Computed values

HISS+SOC gives Fr2SnI4 [I4/mmm] a computed band gap of 1.24 eV. HSE06 gives the (010) facet of CsZnAs [C2/m, monoclinic] (4.2 Å thick layer) a computed band gap of 0.85 eV. HSE06 predicts that the (101) facet of Y₃AgZn₂ [P4/mmm, tetragonal] (10.1 Å thick layer) has a computed band gap of 0.00 eV. vdW-DF gives BaNi₃Ga₂ [P-1, triclinic] a computed band gap of 0.00 eV. HSE03 predicts that the (110) facet of Sr₃Mg₂Au₃Sn [Amm2, orthorhombic] (8.2 Å thick layer) has a computed band gap of 0.00 eV. r²SCAN gives the (10-10) facet of BaRh₂In [P6₃/mmc, hexagonal] (4.0 Å thick layer) a computed band gap of 0.00 eV. PBE0@PBE predicts that Al3InO6 [Cm] has a computed band gap of 5.79 eV. PBEsol predicts that a (001) film of Hf2Ta3 (about 9 Å thick ({433} on the underlying cubic axes)) has a computed band gap of 0.00 eV. r²SCAN+rVV10 predicts that ordered Sn₀.₅Ge₀.₅As₂Te₄ [C2/m, monoclinic] has a computed band gap of 0.19 eV. PBEsol gives the (100) surface of Rb2CuAuCl2Br4 [I4/mmm] (11.1 Å film) a computed band gap of 0.48 eV. HISS predicts that Pb₃S₂Te [C2/c, monoclinic] has a computed band gap of 1.10 eV. HSE06 gives the (010) facet of Fe₄Co [Fmmm, orthorhombic] (4.0 Å thick layer) a computed band gap of 0.00 eV. LDA predicts that the (100) facet of ordered Hg₀.₇₅Zn₀.₂₅Se [I-42m, tetragonal] (15.0 Å thick layer) has a computed band gap of 0.24 eV. r²SCAN gives the (010) surface of PtSeTe [P21/m] (7.8 Å film) a computed band gap of 0.00 eV. TASK predicts that ordered MgS₀.₆Te₀.₂Se₀.₂ [Imm2, orthorhombic] has a computed band gap of 2.72 eV. HSE06 predicts that Li₅ZnCu [C2, monoclinic] has a computed band gap of 0.00 eV. PBEsol gives a (11-20)-oriented slab of CaLa₂P (roughly 8 angstroms thick, using the ordered phase's crystallographic axes) a computed band gap of 0.00 eV. HSE06 gives Ni5SiAs [P4/mmm] a computed band gap of 0.00 eV. PBEsol predicts that the (100) surface of Sr2GdO4 [Pbam] (6.1 Å film) has a computed band gap of 0.00 eV. HISS predicts that Nb₂VAu [P4/mmm, tetragonal] has a computed band gap of 0.00 eV. TASK predicts that the (110) facet of Pt₃Ag₂ [I4/mmm, tetragonal] (7.8 Å thick layer) has a computed band gap of 0.00 eV. HSE06 gives the (110) facet of Zr₃Te [P4/mmm, tetragonal] (10.5 Å thick layer) a computed band gap of 0.00 eV. HSE12s predicts that La₄Ir₂Rh [C2/m, monoclinic] has a computed band gap of 0.00 eV. HSE06 predicts that the (100) surface of Hg3Zn2Te5 [Imm2] (4.5 Å film) has a computed band gap of 2.36 eV. HSE06 gives ordered MgTe₀.₅S₀.₅ [Cmmm, orthorhombic] a computed band gap of 3.15 eV. HSE06 gives the (100) surface of HfNbAu [P4/nmm] (5.1 Å film) a computed band gap of 0.00 eV. optB88-vdW predicts that an ultrathin sheet of ordered Hf₀.₆Ti₀.₄SSe [Cm, monoclinic] (1 monolayer) has a computed band gap of 0.24 eV. r²SCAN gives GaSn₂Sb [I-42d, tetragonal] a computed band gap of 0.00 eV. r²SCAN predicts that WIrO₄ [Cmmm, orthorhombic] has a computed band gap of 0.00 eV. HSE06 predicts that the (11-20) facet of Ti₄AlSiC₂ [P-6m2, hexagonal] (7.6 Å thick layer) has a computed band gap of 0.00 eV. rev-vdW-DF2 gives the (0001) facet of SrCa₈Pd₆ [R-3, rhombohedral] (12.0 Å thick layer) a computed band gap of 0.00 eV. LDA gives Na₂HgGeS₄ [Fmm2, orthorhombic] a computed band gap of 0.97 eV.